Calculated properties

Ti4InGeC2 [P-6m2], neutral Ti vacancy (site 1 of 2), 32-atom cell, from the pure elements by SCAN+rVV10 (remark: doubtful: it includes the strain energy of another functional's geometry) => E_f 4.89 eV
SnTiHfS6 [No. 146] by PET-OMat-S+D3(BJ) (machine-learned potential) => formation enthalpy -1.15 eV/atom
Pt2PdNi6 [P42/mnm], (100) surface, 15.3 Å film by DFT (r2SCAN) => surface energy 2.29 J/m²
Cu4Pt, thin (001)-oriented layer, roughly 7 Å in thickness, outermost Cu sites occupied by Ag by HSEsol => workfunction 4.77 eV
GaCd2AgSe4 [No. 121], (100) surface plane, 12.0 Å thick film by DFT (LDA) => EA 5.20 eV
VTi2Ge6 [No. 21] by DFT (r2SCAN) => lattice parameter along the a axis 4.860 Å, b 8.448 Å, c-axis lattice parameter 6.707 Å
Ni3PtCa2 [No. 166], substitutional titanium on the calcium site, substituted fraction x = 1/8 by DFT (r2SCAN) => lattice parameter along the a axis 5.020 Å, c-axis lattice parameter 12.84 Å, mean distance between the dopant and its 16 nearest neighbours 2.955 Å, relative change in volume per atom -2.158 %
VFeRh14 [P4/mmm], neutral Rh vacancy (site 1 of 5), 32-atom cell by DFT-PBEsol => density of states within about 0.4 eV of the Fermi energy 1.222 states/eV per atom, spin polarization around the Fermi energy 5.97 %, total magnetization of the cell 6.48 Bohr magnetons, maximum atom-resolved spin moment 2.874 Bohr magnetons
PdAg2O2 [No. 71] by DFT (r2SCAN) => computed lowest direct bandgap 1.102 eV
PdPtSc2 [No. 225], (110) surface plane, 6.9 Å thick film by MS-PBEl => density of states within about 0.2 eV of the Fermi energy 0.728 states/eV per atom
CaY5Ag3 [Amm2] by hybrid DFT (HSE06) => computed electronic band gap 0.00 eV
Fe4Mn3 [No. 12], (110) surface plane, 11.4 Å thick film by hybrid DFT (HSE06) => computed electronic band gap 0.00 eV